Simulation summary

Formula & Case & Functional & Remark & Result \\
\hline
wurtzite ZnO with Ga on 4.17% of the cation sites and compensating vacancies on 2.08% of the cation sites & stress-free, one quasi-random Zn45Ga2O48 cell & DFT (PBEsol) & the same calculation in HSE06 missed its lab check & calculated band gap (counting any defect levels) 0.6 eV \\
polar orthorhombic (Pca21) Hf0.5Zr0.5O2 with Ce on 6.25% of the cation sites & (111) film at +3% biaxial strain, one quasi-random Hf15Zr15Ce2O64 cell, uniform polarization reversal with the polar and spacer layers swapping roles & HSE06 on r2SCAN+rVV10 geometries & - & calculated band gap (at the transition state) 4.1 eV \\
polar orthorhombic (Pca21) ZrO$_2$ with Ge on 6.25% of the cation sites & uniform switching through the tetragonal structure, (001) film, ε$_{biax}$ = -1%, one quasirandom Zr$_{30}$Ge$_2$O$_{64}$ cell & HSE06 on r2SCAN+rVV10 geometries & - & calculated band gap (at the transition state) 5.6 eV \\
scandium-doped wurtzite GaN (25% of cation sites) & (0001) film, in-plane biaxial strain -2%, a single quasi-random Ga$_{36}$Sc$_{12}$N$_{48}$ configuration, best (lowest) unconstrained path found for reversing P in 48 f.u. & HSE06 on r2SCAN+rVV10 geometries & - & calculated band gap (at the transition state) 3.5 eV \\
wurtzite GaN & (0001) film at 0% biaxial strain, lowest unconstrained path found for polarization reversal in 48 formula units & HSE06 on r2SCAN+rVV10 geometries & - & calculated band gap (at the transition state) 3.1 eV \\
anatase TiO2 with 1 In for Ti and 1 Cl for O in 8 formula units & lowest arrangement found, stress-free, space group P1 & DD-PBE0 on r2SCAN+rVV10 geometries & not checked against measurements; functionals give different forms of the anatase cell & calculated band gap 4.1 eV \\
wurtzite ZnO with Be on 8.33% of the cation sites & (0001) film at -3% biaxial strain, one quasi-random Zn44Be4O48 cell & DFT-LDA & the same calculation in HSE06 missed its lab check & calculated band gap (counting any defect levels) 1.0 eV \\
B3-type AlN with In at 33.3% cation-site occupancy & σ = 0, single SQS configuration, Al$_{32}$In$_{16}$N$_{48}$ & HSE06 on r2SCAN+rVV10 geometries & this method missed its lab check & calculated band gap (counting any defect levels) 3.0 eV \\
tetragonal P42/nmc ZrO$_2$ with Ce substituting 12.5% of the cations & σ = 0, single SQS configuration, Zr$_{28}$Ce$_4$O$_{64}$ & HSE06 on r2SCAN+rVV10 geometries & not checked against measurements & calculated band gap (counting any defect levels) 4.1 eV \\
polar orthorhombic ZrO$_2$ (Pca2₁) with N on 3.12% of anion sites, charge-compensated by vacancies on 1.56% of O sites & fully relaxed Zr$_{32}$O$_{61}$N$_2$ supercell & hybrid DFT (HSE06) & not checked against measurements & calculated band gap (counting any defect levels) 4.7 eV \\
ZrO$_2$ (polar orthorhombic, No. 29) doped with La and Ta on 6.25% and 6.25% of the cation sites respectively & unstressed, one Zr$_{28}$La$_2$Ta$_2$O$_{64}$ SQS, uniform polarization inversion, SA-type oxygen displacement across the cation planes, Pbcm structure on the path & HSE06 on r2SCAN+rVV10 geometries & - & calculated band gap (at the transition state) 5.1 eV \\
P42/nmc tetragonal HfO$_2$ containing 6.25% lanthanum and 3.12% tungsten on the metal sites & σ = 0, single SQS configuration, Hf$_{29}$La$_2$WO$_{64}$ & DFT (PBEsol) & not checked against measurements; the tetragonal cell is distorted, and is tetragonal only on average & calculated band gap (counting any defect levels) 3.0 eV \\
PbTiO$_3$ in its perovskite form & biaxially strained (001) film, ε = -2%, space group P4mm & DFT-LDA & not checked against measurements & calculated band gap 1.5 eV \\
polar orthorhombic (Pca21) HfO2 with Sc on 6.25% of the cation sites and compensating vacancies on 1.56% of the O sites & (111) film at +1% biaxial strain, one quasi-random Hf30Sc2O63 cell & DFT (r2SCAN) & not checked against measurements & calculated band gap (counting any defect levels) 4.0 eV \\
layered hexagonal (held flat) AlN with Yb on 33.3% of the cation sites & stress-free, one quasi-random Al32Yb16N48 cell & HSE06 on r2SCAN+rVV10 geometries & this method missed its lab check; 4f levels left out & calculated band gap (counting any defect levels) 2.6 eV \\
a bilayer of α-In2Se3 (fourfold side down) on α-In2Se3 (fourfold side up) in AcBbA BcCaB stacking & under a vertical pressure of 1 GPa, sites lettered from the bottom, anions in capitals & HSE06 on r2SCAN+rVV10 geometries & not checked against measurements; a layer's own planes slip at some shifts, so it may keep its form only by symmetry & calculated band gap 1.3 eV \\
o-HfO$_2$ (Pca2₁, polar) & coherent (nucleation-free) switching with polar-spacer role reversal, (001) film, +3% biaxial strain & HSE06 on r2SCAN+rVV10 geometries & - & calculated band gap (at the transition state) 6.8 eV \\
ZnO in the wurtzite structure & (0001) epitaxial film, biaxial strain of 0%, spatially uniform P reversal passing through hexagonal BN-like layers & HSE06 on r2SCAN+rVV10 geometries & - & calculated band gap (at the transition state) 2.9 eV \\
B3-type GaN with Y at 8.33% cation-site occupancy & σ = 0, single SQS configuration, Ga$_{44}$Y$_4$N$_{48}$ & HSE06 on r2SCAN+rVV10 geometries & this method missed its lab check & calculated band gap (counting any defect levels) 3.1 eV \\
brookite TiO2 with 1 Ca for Ti and 1 O vacancy in 16 formula units & lowest arrangement found, stress-free, space group P1 & HSE06 on r2SCAN+rVV10 geometries & not checked against measurements; the brookite cell's phonons weren't tested & calculated band gap 4.1 eV \\
anatase TiO2 with 4 Ta for Ti and 1 Ti vacancy in 12 formula units & lowest arrangement found, stress-free, space group P1 & DD-PBE0 on r2SCAN+rVV10 geometries & not checked against measurements & calculated band gap 3.9 eV \\
tetragonal (P42/nmc) Hf$_{0.5}$Zr$_{0.5}$O$_2$:Y with Y at a cation-site fraction of 6.25% and compensating V_O at an O-site fraction of 1.56% & in-plane lattice fixed to the polar phase's (001) plane at -2% biaxial strain, most stable orientation of this phase, one Hf$_{15}$Zr$_{15}$Y$_2$O$_{63}$ special quasirandom structure & DFT-LDA & not checked against measurements & calculated band gap (counting any defect levels) 4.0 eV \\
single layer of SnS-type GeS & polar input structure, geometry optimized & r2SCAN+rVV10 & not checked against measurements & calculated band gap 2.0 eV \\
polar orthorhombic (Pca21) Hf$_{0.25}$Zr$_{0.75}$O$_2$ with Ce on 6.25% of the cation sites & zero pressure, single Zr$_{23}$Hf$_7$Ce$_2$O$_{64}$ SQS realization, lowest switching path found with all atoms free to move independently, 32 f.u. & HSE06 on r2SCAN+rVV10 geometries & - & calculated band gap (at the transition state) 4.1 eV \\